First-principles data

matlockite (PbFCl) [No. 129], -1.5% (001) biaxial strain
functional: GLLB-SC
hole mass (harmonic mean over directions): 1.001 m_e